Simulation summary

We ran DFT-HSE06 on substitutional N on an O site near the amorphous HfO$_{2}$/amorphous SiO$_{2}$ interface (0.7 Å into the amorphous HfO2 from interface 1, at a site bonded to 1 Hf + 1 Si) (remark: one site in one model; the glass itself may hold the carrier; not converged with the cell's size; this method missed its lab check; includes rebonding) and found that its vertical transition level relative to the a-HfO$_{2}$ valence band maximum, q = +2 → +1 is 2.76 eV, its lattice relaxation energy following the vertical +2 → +1 transition is 1.79 eV and its mass-weighted distortion ΔQ (+2/+1) is 7.8 amu^½ Å.